[GGA-PBEsol] NiMo (space group #221) (remark: doubtful: the cell is unstable against strain in DFT): elastic constant C11 = 109.3 GPa, elastic constant C12 = 330.7 GPa, elastic constant C44 = 88.40 GPa
[GGA-PBEsol] scandium nitride (ScN) (space group #186), lattice parameters set to GaN values: elastic constant C11 = 349.9 GPa, elastic constant C12 = 316.3 GPa, elastic constant C13 = 331.2 GPa, elastic constant C33 = 253.9 GPa, elastic constant C44 = 27.50 GPa
[DFT-LDA] GaCuS2 (space group #156) (remark: doubtful: the cell is unstable against strain in DFT): elastic constant C11 = 127.0 GPa, elastic constant C12 = 99.91 GPa, elastic constant C13 = 75.53 GPa, elastic constant C33 = 210.1 GPa, elastic constant C44 = 12.29 GPa
[PET-OMAD-S (machine-learned potential)] fluorite-type lanthanum dihydride (space group #225): elastic constant C11 = 47.66 GPa, elastic constant C12 = 83.14 GPa, elastic constant C44 = -12.96 GPa